At the r2SCAN+rVV10 level, Ba<sub>2</sub>Sb [No. 139] (+3.6% shear strain between [110] and [001]) shows an electronic density of states near the Fermi level (within about 0.2 eV) of 0.475 states/eV per atom.

According to PET-OMat-S+D3(BJ) (machine-learned potential), Cs<sub>2</sub>CaZnBr<sub>6</sub> [No. 225] has a softest optical mode frequency at q = 0 (negative if unstable) of 16.02 cm-1.

At the PET-MAD-S 1.6 (machine-learned potential) level, CdSnN2 [R3m] shows a softest optical mode frequency at q = 0 (negative if unstable) of 72.60 cm-1.

At the DFT (PBE) level, Cr<sub>12</sub>Mn<sub>11</sub>B<sub>6</sub> [No. 225] shows a lattice parameter a of 10.62 Å.

According to PBE0@PBE, GeSi3O8 [P3] has a calculated electronic band gap of 7.41 eV.

According to r2SCAN meta-GGA, ordered Ta<sub>0.375</sub>Nb<sub>0.625</sub>N [No. 6] (at 8 GPa) has an electronic density of states near the Fermi level (within about 0.4 eV) of 0.165 states/eV per atom.

According to DFT (PBEsol), a sheet of MoSeTe (remark: without LO-TO splitting) has an ω<sub>max</sub>(Γ) of 327 cm-1.

According to DFT (PBE), NbCr3C4 [C2/m] (spins ferromagnetic) has an electronic density of states near the Fermi level (within about 0.4 eV) of 0.660 states/eV per atom, a spin polarisation of the electronic states near the Fermi level of 33.23 % and a max. atomic spin moment m<sub>s</sub> of 1.642 Bohr magnetons.

According to DFT (PBEsol), ZrCo6Ge3Si3 [P-6m2] (+2% biaxial strain in the (0001) plane) has a volume of 12.6 A^3/atom.

At the RPBE level, Pb<sub>2</sub>ZrRuO<sub>6</sub> [No. 99] shows a ΔH<sub>f</sub> of -1.70 eV atom⁻¹.

At the r2SCAN meta-GGA level, LiZn<sub>2</sub>InSe<sub>4</sub> [No. 121] (at 0.5 GPa) shows a harmonic mean of the directional hole effective masses of 0.371 m_0.

According to r2SCAN meta-GGA, Li<sub>4</sub>GeCO<sub>6</sub> [No. 5] has a calculated lowest direct bandgap of 5.153 eV.

According to DFT (PBE), titanium(III) nitride [No. 225] (on the lattice of ZrN) has an electronic density of states near the Fermi level (within about 0.2 eV) of 0.607 states/eV per atom, an average electron speed at the Fermi level of 5.280 10⁵ m/s, an isotropic shear modulus μ (Hill approximation) of 77.85 GPa, a Young's modulus (Voigt–Reuss–Hill average) of 178.6 GPa, a stiffness matrix element C11 of 134.9 GPa and a stiffness matrix element C12 of 59.15 GPa. As measured, unstrained TiN (cubic, Fm-3m) has a shear modulus of 192 GPa and a Young's modulus of 370 GPa.

According to SevenNet-0 (machine-learned potential), Ti<sub>2</sub>V [No. 187] has a volume of 15.9 A^3/atom.

At the DFT (PBE) level, NiAs-type AlAs [P63/mmc] (at 4 GPa) (remark: doubtful) shows an average electron speed at the Fermi level of 6.615 10⁵ m/s.

At the vdW-DF-cx level, ordered PtS<sub>0.5</sub>Se<sub>1.5</sub> [No. 10] shows an electronic density of states near the Fermi level (within about 0.4 eV) of 0.207 states/eV per atom and a relative energy vs. P21/m ordering of 2.381 meV/atom.